Computed values

- missing As atom near the Al2O3/GaAs(001) interface, As-terminated on the GaAs side, 6.5 Å into the GaAs from interface 1, the upper As-terminated (001) face of GaAs against Al2O3, at a site bonded to 4 Ga: HISS (remark: one site in one model; not converged with the cell's size; the same calculation in HSE06 missed its lab check) defect transition level (+1/-1) above EV of GaAs 0.96 eV